r2SCAN gives ordered Pt$_3$Si$_{0.5}$Ge$_{1.5}$ (space group C2/m, No. 12) (uniaxial [100] strain of +1.6%) a longest Ge–neighbour distance in the first coordination sphere of 2.623 Å and a mean transverse strain ε$_{trans}$ of -0.614 %.